Simulation summary

We ran r²SCAN+rVV10 + transition-state theory with a kT/h prefactor on an O vacancy near the interface of HfO2/SiO2 on Si0.75Ge0.25(001) strained to Si (0.3 Å into the Si0.75Ge0.25 from interface 1, the upper (001) face of Si0.75Ge0.25 against SiO2, total charge 0, reaction: Si-Si + H2O → Si-OH + H-Si) (remark: one path at one site in one model; not checked against measurements) and found that its log10 of the zero-point-corrected forward rate per second (at 125 °C) is -25.5, its log10 of the zero-point-corrected forward rate per second (at 400 °C) is -9.6, its log10 of the zero-point-corrected reverse rate per second (at 125 °C) is -7.2 and its log10 of the zero-point-corrected reverse rate per second (at 400 °C) is 1.3.
We ran HISS + transition-state theory with a kT/h prefactor on a Si dangling bond backed by two C and one N near the nitrided SiO2/4H-SiC(11-20) interface (0.6 Å into the 4H-SiC from interface 1, total charge 0, reaction: Si-H + NH3 → Si-NH2 + H2) (remark: one path at one site in one model; a lower spin state wasn't relaxed; not checked against measurements) and found that its log10 of the zero-point-corrected forward rate per second (at 125 °C) is -38.0, its log10 of the zero-point-corrected forward rate per second (at 400 °C) is -17.0, its log10 of the zero-point-corrected reverse rate per second (at 125 °C) is -48.2 and its log10 of the zero-point-corrected reverse rate per second (at 400 °C) is -23.0.
We ran HISS + transition-state theory with a kT/h prefactor on a Si dangling bond (backed by three Si, a centre of the Pb family) near the interface of SiO2 on Si(001) (0.9 Å into the Si from interface 1, total charge +1, reaction: Si-H + H in a bond of the channel → bare Si + H2) (remark: one path at one site in one model; the H2 is bound to the site; may include a change elsewhere in the stack; the same calculation in HSE06 missed its lab check) and found that its log10 of the zero-point-corrected forward rate per second (at 125 °C) is -5.1, its log10 of the zero-point-corrected forward rate per second (at 400 °C) is 2.5, its log10 of the zero-point-corrected reverse rate per second (at 125 °C) is 6.8 and its log10 of the zero-point-corrected reverse rate per second (at 400 °C) is 9.5.
When a-SiO2/a-InGaZnO4 interface with a nearby oxygen vacancy (5.9 Å into the amorphous SiO2 from interface 2, total charge +1, reaction: Si-H-Si → Si-Si + H on a nearby anion) is calculated with HSE06 + transition-state theory with a kT/h prefactor (remark: one path at one site in one model; not checked against measurements), the log10 of the zero-point-corrected forward rate per second (at 125 °C) is -13.9, the log10 of the zero-point-corrected forward rate per second (at 400 °C) is -2.7, the log10 of the zero-point-corrected reverse rate per second (at 125 °C) is -9.4 and the log10 of the zero-point-corrected reverse rate per second (at 400 °C) is 0.0.
We ran r²SCAN+rVV10 + transition-state theory with a kT/h prefactor on an undercoordinated Si atom with three Si neighbours near the interface of a HfO2/SiO2 stack on Si(001) (0.6 Å into the Si from interface 4, the lower (001) face of Si against SiO2, total charge 0, reaction: Si• + NH3 → Si-NH2 + H) (remark: one path at one site in one model; the released atom ends up bonded, not free; the bonds that change differ from those named; not checked against measurements) and found that its log10 of the zero-point-corrected forward rate per second (at 125 °C) is -0.9 and its log10 of the zero-point-corrected forward rate per second (at 400 °C) is 5.0.
When a near-interface N dangling bond back-bonded to two Si and one Ga for Si3N4 on polar Al0.25Ga0.75N faces (1.4 Å into the amorphous Si3N4 from interface 1, the metal face, (0001), of Al0.25Ga0.75N against Si3N4, total charge 0, reaction: N• + H2 → N-H + H) is calculated with r²SCAN+rVV10 + transition-state theory with a kT/h prefactor (remark: one path at one site in one model; not checked against measurements), the log10 of the zero-point-corrected forward rate per second (at 125 °C) is 6.2, the log10 of the zero-point-corrected forward rate per second (at 400 °C) is 9.2, the log10 of the zero-point-corrected reverse rate per second (at 125 °C) is 7.8 and the log10 of the zero-point-corrected reverse rate per second (at 400 °C) is 10.1.
When an O vacancy near the interface of amorphous Al2O3 on amorphous InGa3Zn2O8 (5.1 Å into the amorphous Al2O3 from interface 2, total charge +2, reaction: H in the O vacancy + H on a nearby anion → the vacancy + H2) is calculated with r²SCAN + transition-state theory with a kT/h prefactor (remark: one path at one site in one model; the reactants have a lower arrangement; not checked against measurements), the log10 of the zero-point-corrected forward rate per second (at 125 °C) is 6.0 and the log10 of the zero-point-corrected forward rate per second (at 400 °C) is 9.1.